Computed values

We ran G0W0@ωB97X-D3(BJ)//ωB97X-D3(BJ) on gaseous ZnMe(OiPr) (name: isopropoxo(methyl)zinc) (remark: not checked against measurements) and found that its binding energy of occupied level 2 (counted from the highest, with levels of like energy grouped) is 9.8 eV, its binding energy of occupied level 3 (counted from the highest, with levels of like energy grouped) is 11.0 eV, its binding energy of occupied level 4 (counted from the highest, with levels of like energy grouped) is 12.6 eV, its binding energy of occupied level 5 (counted from the highest, with levels of like energy grouped) is 13.3 eV, its binding energy of occupied level 6 (counted from the highest, with levels of like energy grouped) is 13.8 eV and its binding energy of occupied level 7 (counted from the highest, with levels of like energy grouped) is 13.8 eV.
We ran G0W0@ωB97X-D3(BJ)//ωB97X-D3(BJ) on gaseous SnH2(PMe3) (name: dihydrido(trimethylphosphine)tin) (remark: not checked against measurements) and found that its binding energy of occupied level 2 (counted from the highest, with levels of like energy grouped) is 9.7 eV, its binding energy of occupied level 3 (counted from the highest, with levels of like energy grouped) is 9.8 eV, its binding energy of occupied level 4 (counted from the highest, with levels of like energy grouped) is 12.7 eV, its binding energy of occupied level 5 (counted from the highest, with levels of like energy grouped) is 14.4 eV, its binding energy of occupied level 6 (counted from the highest, with levels of like energy grouped) is 14.6 eV and its binding energy of occupied level 7 (counted from the highest, with levels of like energy grouped) is 14.9 eV.